Simulation summary

TaZrWMo intermetallic (P4mm, No. 99) by LDA -> density of states within about 0.2 eV of the Fermi level 1.115 states/eV per atom, mean Fermi velocity 5.014 10⁵ m/s
BaPt2 (Fd-3m) by WC -> density of states within about 0.2 eV of the Fermi level 0.592 states/eV per atom